DFT results

crystal	symmetry	theory	D(EF) with spin-orbit interaction [per eV per atom]
Y4Ga2Te	I-42d	r²SCAN	0.17